crystal & symmetry & theory & average volume per atom [Å^3/atom] \\
\hline
TiW & Cmmm & MACE-MPA-0 (machine-learned potential) & 16.1 \\
RuNiAl2 & P4/mmm & DFT-PBEsol & 12.6 \\
rhombohedral GaIn$_3$O$_6$ & R3 & DFT-PBEsol & 11.9 \\
monoclinic Ge$_2$MoSi$_4$W$_2$ & C2 & PET-MAD-S 1.6+D3(BJ) (machine-learned potential) & 13.6 \\